- trigonal Cs2RuF6 [P-3m1]: PBEsol (remark: doubtful) lattice constant c 5.031 Å; vs measured: a = 6.23, c = 5 Å (hexagonal, X-ray powder diffraction)